crystal & symmetry & case & method & remark & isotropic ⁹¹Zr HFCC [MHz] \\
\hline
monoclinic ZrO2 & P21/c & Cl on O's site next to N on O's site, charge -1, spin 1/2, on the O site with 4 Zr at a mean 2.21 Å and the O site with 3 Zr at a mean 2.09 Å, about C1 symmetry, nucleus: Zr with 7 O at 2.06 to 2.28 Å, 3.11 Å from the atom with the most spin & r2SCAN on HSE06 geometries & hardly checked against measurements for such a metal; much of the isotropic part may be the PAW potential's error; the isotropic part is numerically unsure by about 3 MHz; the orbital term is left out, and may be large; the isotropic part lacks core polarization; in a test radical the isotropic part was over 25% off the all-electron value & 28.3 \\